DFT results

Compound  Symmetry  System  Theory  Result
rock-salt TiN  -  -  WC  electronic DOS in a window of about ±0.2 eV centered on the Fermi energy 0.416 states/eV per atom; mean Fermi velocity ⟨v$_{F}$⟩ 7.101 10⁵ m/s
Pt2Ge  P63/mmc  -  WC  electronic DOS in a window of about ±0.2 eV centered on the Fermi energy 0.518 states/eV per atom
antiperovskite Lu$_{3}$AlC  -  -  HISS  electronic DOS in a window of about ±0.2 eV centered on the Fermi energy 0.092 states/eV per atom
Mg$_{2}$Zn$_{3}$Al  R$\bar{3}$m  +1.6% isotropic strain within the (0001) plane  HSE  electronic DOS in a window of about ±0.2 eV centered on the Fermi energy 0.290 states/eV per atom; E(ε) − E(0) 1.957 meV per atom; mean in-plane normal stress in the tension-positive convention 0.414 GPa